Calculated properties

When SrMgSb2 (P4/nmm) is calculated with r2SCAN+rVV10, the calculated band gap is 0.0 eV. We ran HSE06 hybrid DFT on GeIrS3 (P2_1/m, #11) and found that its calculated band gap is 0.0 eV. We ran HSE06 hybrid DFT on C14H8Cl5O3PS (P-1, #2) and found that its calculated band gap is 4.5 eV. We ran HSE06 hybrid DFT on Rb2UBr2Cl4 (C2/m, #12) and found that its calculated band gap is 3.2 eV. When Ag4OF2 (I4/mmm) is calculated with r2SCAN meta-GGA, the calculated band gap is 0.0 eV. We ran r2SCAN meta-GGA on Sc3Rh4 (R-3) and found that its calculated band gap is 0.0 eV. When LaGdPI2 (P3m1, #156) is calculated with HSE06 hybrid DFT, the calculated band gap is 0.0 eV. When Co2Ni8Pd (C2/m, #12) is calculated with HSE06 hybrid DFT, the calculated band gap is 0.0 eV.